Task: estimate the RPBE at r2SCAN's lattice result for $\mathrm{P_{Si}}$ in zincblende silicon carbide (3C polytype, charge +1, Td symmetry, atom: the defect's P, with 4 C as neighbours).
Answer: single-atom (Einstein) wavenumber (stiffest axis, with all other atoms held) 510 cm-1

Q: What does r2SCAN give for the $\mathrm{Sn_{Si}}$–$\mathrm{H_{i}}$ pair in silicon-I (charge +1, Cs symmetry, atom: the defect's H, with 1 Si and 1 Sn as neighbours)?
A: The single-atom (Einstein) wavenumber (stiffest axis, with all other atoms held) is 2141 cm-1, the single-atom (Einstein) wavenumber (middle axis, with all other atoms held) is 603 cm-1 and the single-atom (Einstein) wavenumber (softest axis, with all other atoms held) is 267 cm-1.